1. tetragonal Hf0.5Zr0.5O2 (P42/nmc), in-plane lattice fixed to the polar phase's (111) plane at +1% biaxial strain, most stable orientation of this phase, one Hf16Zr16O64 special quasirandom structure: GGA-PBEsol (remark: not checked against measurements) average ion-clamped dielectric constant ε_∞ 5.36
2. tetragonal (P42/nmc) HfO2 with Gd on 6.25% of the cation sites and compensating vacancies on 1.56% of the O sites, clamped to the polar phase's (111) plane at -2% biaxial strain, in its own lowest orientation, one quasi-random Hf30Gd2O63 cell: LDA (remark: not checked against measurements; the tetragonal cell is distorted, and is tetragonal only on average) average ion-clamped dielectric constant ε_∞ 5.08
3. t-phase HfO2 (P42/nmc) with 3.12% Ba (cation-site basis) and 1.56% compensating O vacancies (O-site basis), in-plane lattice fixed to the polar phase's (111) plane at -1% biaxial strain, most stable orientation of this phase, one Hf31BaO63 special quasirandom structure: GGA-PBEsol (remark: not checked against measurements; the tetragonal cell is distorted, and is tetragonal only on average) average ion-clamped dielectric constant ε_∞ 5.16
4. ZrO2:Dy (Pca2₁, 18.8% cation-site substitution, 4.69% of O sites vacant for charge balance), no applied stress, one SQS realization with cell contents Zr26Dy6O61: GGA-PBEsol (remark: not checked against measurements; the polar phase is strongly distorted; a more distorted form of the stress-free polar phase is lower) average ion-clamped dielectric constant ε_∞ 5.25
5. tetragonal (P42/nmc) ZrO2 with Al on 6.25% of the cation sites and V on 6.25% of the cation sites, stress-free, one quasi-random Zr28Al2V2O64 cell: HSE06 (remark: not checked against measurements; the tetragonal cell is distorted, and is tetragonal only on average) average ion-clamped dielectric constant ε_∞ 4.65
6. monoclinic (P21/c) ZrO2 with Ta on 12.5% of the cation sites and compensating vacancies on 3.12% of the cation sites, stress-free, one quasi-random Zr27Ta4O64 cell: r2SCAN+rVV10 (remark: not checked against measurements) average ion-clamped dielectric constant ε_∞ 4.93
7. t-phase HfO2 (P42/nmc) with 6.25% Ni (cation-site basis) and 3.12% compensating O vacancies (O-site basis), no applied stress, one SQS realization with cell contents Hf30Ni2O62: GGA-PBEsol (remark: not checked against measurements; the tetragonal cell is distorted, and is tetragonal only on average) average ion-clamped dielectric constant ε_∞ 5.19
8. t-phase ZrO2 (P42/nmc) with 6.25% In (cation-site basis) and 1.56% compensating O vacancies (O-site basis), in-plane lattice fixed to the polar phase's (001) plane at -2% biaxial strain, most stable orientation of this phase, one Zr30In2O63 special quasirandom structure: GGA-PBEsol (remark: not checked against measurements) average ion-clamped dielectric constant ε_∞ 5.55
9. tetragonal P42/nmc Hf0.5Zr0.5O2 with Ti substituting 6.25% of the cations, in-plane lattice fixed to the polar phase's (111) plane at 0% biaxial strain, most stable orientation of this phase, one Hf15Zr15Ti2O64 special quasirandom structure: LDA (remark: not checked against measurements) average ion-clamped dielectric constant ε_∞ 5.46
10. tetragonal (P42/nmc) Hf0.5Zr0.5O2 co-doped with Y on 6.25% and Gd on 6.25% of the cation sites, with compensating vacancies on 3.12% of the O sites, no applied stress, one SQS realization with cell contents Hf14Zr14Y2Gd2O62: r2SCAN+rVV10 (remark: not checked against measurements; the tetragonal cell is distorted, and is tetragonal only on average; nearer to cubic than to tetragonal) average ion-clamped dielectric constant ε_∞ 4.82
11. P21/c monoclinic phase of HfO2 with Tb dopants at 12.5% of cation sites and charge-neutralizing O vacancies at 3.12% of sites, no applied stress, one SQS realization with cell contents Hf28Tb4O62: r²SCAN (remark: not checked against measurements) average ion-clamped dielectric constant ε_∞ 4.45
12. P21/c monoclinic phase of Hf0.25Zr0.75O2 with Y dopants at 12.5% of cation sites and charge-neutralizing O vacancies at 3.12% of sites, no applied stress, one SQS realization with cell contents Zr21Hf7Y4O62: r²SCAN (remark: not checked against measurements) average ion-clamped dielectric constant ε_∞ 4.61